First-principles data

1. CrWO4 [Cmmm], (010) slab: PET-MAD, on structures that it relaxed and DFT didn't (remark: on (010), next to Cr and O) H2 dissociation barrier starting from the gas-phase molecule, with energies and relaxed structures from a machine-learned interatomic potential 1.24 eV, ΔE‡(H2* dissociation, MLIP//MLIP) 1.81 eV, MLIP transition-state energy for H2 dissociation on MLIP-relaxed structures 1.24 eV, dissociative adsorption energy of H2 with fragments on neighboring sites, relaxed and evaluated with a machine-learned potential 0.58 eV
2. Cr3GaN [P-4m2], (100) surface: PET-MAD, on structures that it relaxed and DFT didn't (remark: on the CrGa side of (100), with the saddle 0.35 eV below the gas) H2 dissociation barrier starting from the gas-phase molecule, with energies and relaxed structures from a machine-learned interatomic potential 0.00 eV
3. YbMg2Bi2 [P-3m1], (11-21) slab: PET-MAD, on structures that it relaxed and DFT didn't (remark: on (11−21), next to Bi, Mg and Yb) H2 dissociation barrier starting from the gas-phase molecule, with energies and relaxed structures from a machine-learned interatomic potential 0.298 eV, MLIP transition-state energy for H2 dissociation on MLIP-relaxed structures 0.30 eV, dissociative adsorption energy of H2 with fragments on neighboring sites, relaxed and evaluated with a machine-learned potential -0.83 eV
4. Pd8Ga2Te [C2/m], (20-1) slab: PET-MAD, on structures that it relaxed and DFT didn't (remark: on (20−1), with the saddle 0.08 eV below the gas) H2 dissociation barrier starting from the gas-phase molecule, with energies and relaxed structures from a machine-learned interatomic potential 0.00 eV